compound, space group, case, theory, remark, result
"Ge(110), with one F on each top Ge atom", -, "etch step (*Ge)GeF3 + H2O(g) → *GeH + GeF3(OH)(g) (H2O breaking the last Ge-Ge back bond; once the site has reacted with 2 F2), 1.36 nm² cell", r2SCAN+rVV10, "its k-points omit Γ, so the gap may be too wide; may include the relief of strain in an etched pit; other bonds change too", "top of the slab's occupied states relative to vacuum at the end of the step, with any evolved gas removed -7.57 eV; lowest unoccupied energy level of the slab relative to vacuum after the reaction step and removal of any gaseous product -5.53 eV"
an extra Y atom in porous organosilicate glass (SiCOH) with two methyl groups to three Si, -, "charge +1, Fermi level at mid-gap, mean over cells' lowest sites", DD-PBE0 on r2SCAN geometries, not checked against measurements; the glass is a bond-switching model, solution energy relative to a free Y atom -5.58 eV
rhombohedral perovskite lanthanum aluminate, -, "Sn(Al) center, N↑ − N↓ equivalent to 1 μB at q = 0 and 0 μB at q = -1", HSE06 + one-dimensional multiphonon theory, "one charge is never the lowest (negative U); from an extrapolated curve; such values missed their lab check badly, and real capture can be far faster", "direct MPE electron capture cross section at 300 K (initial charge 0) 2e-15 cm²; direct MPE electron capture cross section at 150 K (initial charge 0) 1.2e-15 cm²; direct MPE electron capture cross section at 450 K (initial charge 0) 2.6e-15 cm²; direct multiphonon rate coefficient for electron capture at T = 300 K into the defect with initial charge q = 0 3.1e-08 cm³/s; activation energy of the electron capture cross-section near 300 K, charge state 0 0.02 eV"
isolated Ag adatom on Mo(110) under 3% biaxial compressive strain, -, -, transition-state theory on r2SCAN+rVV10, not checked against measurements, site-to-site jump frequency per path along the easiest direction at 25 °C 8.2e+08 s⁻¹; site-to-site jump frequency per path along the easiest direction at 100 °C 3.2e+09 s⁻¹; site-to-site jump frequency per path along the easiest direction at 250 °C 1.5e+10 s⁻¹; site-to-site jump frequency per path along the easiest direction at 400 °C 3.7e+10 s⁻¹
diffusion of the pair of substitutional Zn and a vacancy on Al sites along the Σ5 (210)[001] symmetric tilt grain boundary in L12 Al3Sc, -, -, DFT (r2SCAN), not checked against measurements, segregation energy referenced to the identical defect in bulk Al₃Sc (negative values favor segregation) -1.18 eV
"wet-etch step in which OH⁻, with N(CH₃)₄⁺ present, breaks the Si-Si bond of SiF₂-Si on an edge of a ten-atom silicon cluster terminated by H (cluster model of the (100) Si face), in aqueous solution", -, "associative route in 1 M pre-associated etchant with 3 extra explicit solvent waters, an alternative to the lowest-lying route located", PBE0-D3(BJ)/SMD//B3LYP-D4, "this method missed its lab check; rough, as a constrained structure stands in for a saddle", "overall free-energy barrier ΔG‡ (25 °C, largest climb from the reactants or any earlier minimum) 47.2 kJ/mol"
amorphous gallium zinc oxide with an atomic Ga:Zn ratio of 1:5, -, "O atom (bonded to 1 Ga and 3 Zn at 1.90 to 2.12 Å), defect-free quenched configuration #5", LAK on r2SCAN geometries, such values missed their lab check; a learned potential made the glass, NQCC C_Q for ¹⁷O 3.26 MHz
the first transition state in the aqueous cleavage of the Ti-O bond of Ti(OH)3-OTi(OH)3 (a cluster model of TiO2) by H2O2 (keeping its O-O bond), -, "3 further explicit waters, etchant at 1 mol/L, a path on which the metal first binds the new group; at this point: Ti-O forms", ωB97M-V/SMD//B3LYP-D4, -, Ti(central)–O(leaving) Wiberg index 1.19
a free-standing (100) film of 6 cation layers cut from polar orthorhombic (Pca21) HfO2, -, "polar axis c, 1×2 cell, bare, doped with 2 Sm for Hf and 1 O vacancy per 51 Å² cell, dopants in the middle layers", r2SCAN+rVV10, not checked against measurements; the doped film is only metastable, "layer-resolved mean bond-vector change on doping, cation layer 1 from either surface, face-averaged 0.19 Å; layer-resolved mean bond-vector change on doping, cation layer 2 from either surface, face-averaged 0.24 Å; layer-resolved mean bond-vector change on doping, cation layer 3 from either surface, face-averaged 0.24 Å"
pristine Ta(110), -, "surface Ta atom (bonded to H and 10 Ta, and to C and N of the adsorbate; 0.1 Å above the adsorbate-free surface's top heavy atom) beside reacted SiMe2(NMe2)2 (split into C4H12NSi (on Ta), C2H5N (on Ta) and H (on Ta)), adsorbed at a surface density of 0.81 × 10¹⁴ per cm²", r2SCAN on r2SCAN+rVV10 geometries, other products may be lower, "ground-state partial charge on Ta from Bader analysis 0.30 e; final-state partial charge on Ta from Bader analysis, including the charge of the core hole -0.41 e"
CH₃CH₂I* dissociation to C₂H₅* and I* on the PhEt-covered Ru(0001) surface (1.3 PhEt/nm²), -, "1.59 nm² cell, PhEt: ethylbenzene", harmonic transition-state theory on RPBE//rev-vdW-DF2, any barrier to entering the layer is left out, "log₁₀ of the reaction probability per gas-surface collision at 300 °C, without blocking by the layer -5.9"
4H-silicon carbide, -, "nearest-neighbor Cl(C)–B(C) pair, 4H polytype, charge -1, spin 1/2, on the hexagonal site of C and the quasi-cubic site of C, about C1 symmetry, nucleus: Si with 3 C at 1.83 to 1.84 Å, 1 Cl at 2.45 Å and 3 Si at 2.64 to 2.65 Å, with the most spin", r2SCAN on HSE06 geometries, -, net unpaired spin inside the atomic Voronoi polyhedron 0.323 electrons
cobalt disilicide, #225, "fluorite structure, (110)[001] shear, other stress components relaxed", DFT (PBEsol), past the first instability in r2SCAN, true (Cauchy) shear stress when sheared by 31.5% 20.0 GPa; true (Cauchy) shear stress when sheared by 33.2% 20.1 GPa; true (Cauchy) shear stress when sheared by 35% 20.0 GPa; true (Cauchy) shear stress when sheared by 38.5% -6.00 GPa
reaction 4 Pt(s) + Si2H6(g) → 2 Pt2Si(s) + 3 H2(g), -, -, r2SCAN+rVV10//rev-vdW-DF2, not checked against measurements, "electronic energy of reaction -4.98 eV; ΔG_rxn (200 °C, each gas at 1 bar) -5.95 eV; ΔG_rxn (300 °C, each gas at 1 bar) -6.12 eV; ΔG_rxn (400 °C, each gas at 1 bar) -6.30 eV"
diamond cubic Si, Fd-3m, "Au on Si's site next to Ga on Si's site, net spin 1 μB at charge +1 and 2 μB at charge 0", DD-r2SCAN, the spin is unsure; such values missed their lab check, photoluminescence linewidth at 0 K for recombination of a conduction-band electron with the defect in charge state +1 0.09 eV; luminescence band width at 0 K for capture of a hole by the defect with charge 0 0.06 eV
clean GaN(101̄0) surface, -, "C atom (in CH3Al; bonded to 3 H and Al) of reacted AlMe3 (split into CH3Al (on Ga and N) and 2 × CH3 (on Ga)), adsorbed at a surface density of 1.01 × 10¹⁴ per cm²", HSE06 ΔSCF on r2SCAN+rVV10 geometries, "its lab check passed, but had no case like this; other products may be lower", "E_B(C 1s) (adsorbate-free surface E_vac = 0, calibrated to one experimental line) 289.22 eV"
cubic zinc sulfide, -, Wᵢ center, hybrid DFT (HSE06), "a lower state may be missing; spin-orbit coupling matters here, and is left out; less sure for a partly filled d or f shell; the host's gap may be too narrow; this method missed its lab check", E(3+/2+) - E_VBM 1.06 eV; E_CBM - E(3+/2+) 2.32 eV; E(2+/+) - E_VBM 1.89 eV; E_CBM - E(2+/+) 1.48 eV; E(+/0) - E_VBM 2.74 eV; E_CBM - E(+/0) 0.64 eV
tungsten trioxide, #14, "Ba(W) center, μ_i = μ_i(pure element) for every species", hybrid DFT (HSE06), a hybrid suits this metal reservoir poorly; not checked against measurements, "defect formation energy at mid-gap 6.47 eV; energetically most favorable charge state, Fermi level halfway between VBM and CBM 0.00 e; defect formation energy of the 0 charge state for E_F at the valence band edge 6.47 eV; defect formation energy of the -2 charge state for E_F at the valence band edge 10.06 eV; defect formation energy of the -4 charge state for E_F at the valence band edge 14.65 eV"
a bilayer of ZrSSe (S-Zr-Se from the bottom) on SnS2 sliding from AbC AbC to AbC BcA stacking, -, "sites lettered from the bottom, anions in capitals, strained to a common lattice", DFT (LDA), not checked against measurements, "in-plane lattice parameter a 3.638 Å; change in the electrostatic potential discontinuity, top-side minus bottom-side vacuum 25.3 mV; switchable 2D sheet polarization (half the size of the change in dipole per area normal to the plane) 0.112 pC/m; sliding barrier out of AbC AbC stacking 32.33 meV per unit cell; sliding barrier per area out of AbC AbC stacking 2.822 meV/Å²; E_b for sliding from AbC BcA stacking 3.48 meV per unit cell"
"amorphous mixed oxide of indium, gallium and zinc in the atomic proportions 2:1:2", -, "Zn atom (neighbours O at 1.90, 1.92 and 1.94 Å; nearest metal Zn at 2.77 Å; 2.52 Å from the defect) at an O vacancy (charge +2; the missing O was bonded to 2 In and 1 Zn; nearest metals In at 2.2 Å, In at 2.3 Å, Zn at 2.5 Å, Zn at 2.9 Å and Ga at 3.5 Å)", HSE06 ΔSCF on r2SCAN geometries, "not checked against measurements; a learned potential made the glass; without the cell's charged background, about 0.2 eV higher per unit of positive charge", Zn 2p binding energy relative to the average for zinc in the defect-free film 1.25 eV
niobium disilicide, #180, "In solute, rich limits from the elemental reference phases or the onset of spontaneous vacancy formation, neglecting secondary compound phases", PBEsol on r2SCAN geometries, not checked against measurements, "equilibrium activation energy for diffusion by the interstitial mechanism, relative to its most stable site (Nb-rich limit) 5.79 eV; equilibrium activation energy for diffusion by the interstitial mechanism, relative to its most stable site (Si-rich limit) 4.80 eV"
"amorphous mixed oxide of indium, gallium and zinc in the atomic proportions 3:1:2", -, "O atom (bonded to 1 Ga and 3 Zn; 3.12 Å from the defect) at an O vacancy with one H 2.8 Å away (charge -1; as H on metal; the missing O was bonded to 1 In, 1 Ga and 2 Zn; the metals nearest to the vacant site are Ga at 1.5 Å, In at 1.8 Å, Zn at 2.7 Å, Zn at 2.9 Å and Zn at 3.0 Å)", HSE06 on r2SCAN geometries, "such values missed their lab check; a learned potential made the glass; it may ionize in a larger cell; metals trap two of the electrons, and in HSE06 such forms are almost never as stable as charge +1", NQCC C_Q for ¹⁷O -3.19 MHz
Ta(CH₃O)₄(HCHO) + H₂ abstraction channel of the gas-phase H + Ta(CH₃O)₅ reaction, -, -, ωB97M-V//ωB97X-D3(BJ), -, ratio of the Eckart tunneling-corrected to the uncorrected rate constant for the highest TS at 100 °C 3.1; ratio of the Eckart tunneling-corrected to the uncorrected rate constant for the highest TS at 200 °C 2; ratio of the Eckart tunneling-corrected to the uncorrected rate constant for the highest TS at 300 °C 1.6; ratio of the Eckart tunneling-corrected to the uncorrected rate constant for the highest TS at 400 °C 1.4
Si vacancy near the interface of nitrided SiO2 on Si0.75Ge0.25(110) strained to Si, -, "depth in Si₀.₇₅Ge₀.₂₅ = 8.5 Å relative to interface 1, first-shell neighbours 3×Ge, 1×Si", HISS, one site in one model; shallow levels aren't counted, stable charge state q at E_F = E_V (Si₀.₇₅Ge₀.₂₅) 1 e; equilibrium charge state with E_F at the conduction band edge of Si₀.₇₅Ge₀.₂₅ -2 e
AlAs (F-43m) with Mg on 1.56% of the Al sites (3.4×10²⁰ cm⁻³), -, "periodic array of neutral dopants, at the undoped r2SCAN lattice, no spin-orbit coupling", LAK on r2SCAN geometries, not checked against measurements, band velocity at the Fermi surface normalized to the undoped band's (corrected for the dopant array's band folding) 0.89; fraction of spectral weight remaining in the unfolded band at the Fermi surface (FS) 82 %; fraction of the band's weight on magnesium at the Fermi surface 1.0 %; replaced-atom character of the undoped band at the Fermi surface 0.3 %
amorphous SiO₂ with a surface OH density of 4.1 nm⁻², -, "N atom (in a molecule with no bond to the surface; bonded to 2 H and C; accepting an H bond from O, donating an H bond to O) of intact adsorbed MeNH2, adsorbed at a surface density of 0.69 × 10¹⁴ per cm²", PBEsol ΔSCF on r2SCAN+rVV10 geometries, "its lab check passed, but had no case like this; one small patch, and a learned potential made the glass; the surface is metastable, as it has a lower form", "E_B(N 1s) (adsorbate-free surface E_vac = 0, calibrated to one experimental line) 405.45 eV"
a regular Al-O bond near the interface of Al2O3 on Ge(001), -, "0.9 Å into the amorphous Al2O3 from interface 1, the upper (001) face of Ge against Al2O3, total charge 0, reaction: Al-O + HF → Al-F + H-O", HISS, one path at one site in one model; the end is hardly a minimum; not checked against measurements, energy of reaction (final minus initial state) 1.03 eV
W, Im-3m, "adsorbed atomic Cl on the (110) surface, unreconstructed, with the step along [1-11], on the vicinal (5 4 -1) surface with terraces 11.6 Å wide, one Cl per 8.2 Å of step, with Cl in the terrace's middle, bonded to 3 W of the terrace", DFT (PBEsol), -, z − z(unrelaxed terrace) 1.83 Å; shortest chlorine-tungsten distance 2.47 Å
amorphous indium gallium oxide with an atomic In:Ga ratio of 1:2, -, "O atom (neighbours Ga at 1.85 Å (which has 4 O), Ga at 1.89 Å (4 O), Ga at 2.05 Å (5 O); 2.8 Å from the defect) at an O vacancy (charge +2; the missing O was bonded to 1 In and 2 Ga; nearest metals In at 2.1 Å, Ga at 2.2 Å, Ga at 2.4 Å, Ga at 3.0 Å and Ga at 3.7 Å)", r2SCAN with a full core hole, such values missed their lab check; a learned potential made the glass; includes a lasting rearrangement of the glass, O K-edge absorption onset shift relative to the same atom without the defect 0.46 eV; shift in the center of gravity of the O K-edge absorption relative to the same atom without the defect 0.13 eV
oxygen interstitial close to the amorphous HfO₂/amorphous Al₂O₃ interface, -, "3.2 Å deep in amorphous HfO₂ measured from interface 2, +2 state with 1 Al, 1 Hf and 1 O neighbours, -2 state with 1 Al and 2 Hf neighbours", hybrid DFT (HSE06), one site in one model, "total spin magnetisation in charge state +1 1 μ_B; length of the shortest bond formed by the O atom, with O, in the +1 charge state 1.285 Å; partial charge of the oxygen atom from intrinsic atomic orbitals, charge state +1 -0.20 e; peak single-atom spin from Hirshfeld population analysis, on O, in the +1 charge state 0.45 μ_B"
monoclinic HfO2, P21/c, "Sn on Hf's site next to interstitial O, charge -1, spin 1/2, about C1 symmetry, nucleus: O with 3 Hf at 2.04 to 2.14 Å, 2.5 Å from the atom with the most spin", hybrid DFT (HSE06), this charge is never the stable one, N_p↑ − N_p↓ in the atom's PAW sphere 0.030 electrons
single-layer GaS stacked on polar single-layer CuBiP₂S₆, -, "√3×√3 GaS on the Cu side of the 1×1 polar layer, rotated 30°, polar layer strained to match and polarized toward the interface", optB86b-vdW, not checked against measurements, conduction band offset of GaS relative to the polar layer 0.008 eV; GaS CBM referenced to the vacuum level on the polar-layer side -4.240 eV